{"formula": "Pt2Ag7Au2", "sg": "C2/m", "xc": "DFT (r2SCAN)", "calculated band gap [eV]": 0.00}
{"formula": "CsEu(SeO4)2", "sg": "R-3", "xc": "r²SCAN shifted to the HSE06 gap", "onset of direct absorption at 1 per μm [eV]": 3.40, "calculated onset above band gap [eV]": 0.04, "onset of direct absorption at 10 per μm [eV]": 3.75, "direct absorption at 589 nm [per μm]": 0.00, "efficiency of an ideal solar cell 0.5 μm thick by direct absorption [%]": 1.3}